Simulation summary

| Formula | Space group | Functional | E$_{form}$ [eV/atom] |
|---|---|---|---|
| PtNiSi$_{3}$ | P3m1 | PET-OMat-S (machine-learned potential) | -0.27 |